First-principles data

When Cd3In2GeO8 in Cm, no. 8 is calculated with DFT-PBEsol, the lattice constant a is 18.09 Å, the lattice constant b is 3.372 Å, the lattice constant c is 6.230 Å, the density is 6.753 g/cm³, the mean distance to the nearest neighbour is 2.039 Å and the β of the conventional cell is 96.64 °. When Co2Pt2PdNi in C2/m, no. 12 is calculated with BLYP, the density of states within about 0.2 eV of the Fermi level is 1.099 states/eV per atom, the spin polarisation near the Fermi level is -62.73 % and the largest spin moment on one atom is 1.900 μB. We ran optB86b-vdW on a sheet of CrNbS4 (remark: not the ground state) and found that its net magnetic moment is 0.45 μB/atom. We ran PET-OMat-S (machine-learned potential) on molybdenum in P6/mmm, no. 191 (remark: without LO-TO splitting) and found that its highest zone-center phonon frequency is 196 cm-1.